{"formula": "clean (100)-oriented TiN surface", "case": "MoO2Cl2 adsorbed on a full inhibitor layer of 2,2,6,6-tetramethyl-3,5-heptanedione (enol) (bound by Hthd → C11H19O2* + ½ H2; 1.7 per nm²), 1.78 nm² cell", "xc": "optB88-vdW//r2SCAN+rVV10", "remark": "not checked against measurements; it binds more strongly between the inhibitors; its electronic state is in doubt; the adsorbed precursor is ionized, so this holds only at about one per cell", "E_ads of the molecule (negative = bound) [eV]": -1.34}